DFT results

## interstitial H near the interface of amorphous Al2O3 on ZnO(11-20), z = 1.9 Å into a-Al<sub>2</sub>O<sub>3</sub> (z = 0 at interface 1), nearest bonded atoms 1 O at q = +1 and 1 Al at q = -1
TASK results
remark: one site in one model; one charge is only metastable; the same calculation in HSE06 missed its lab check
Fermi level position above the ZnO VBM where the stable charge state changes between +1 and 0: 4.66 eV
Fermi level position above the ZnO VBM where the stable charge state changes between +1 and -1: 2.64 eV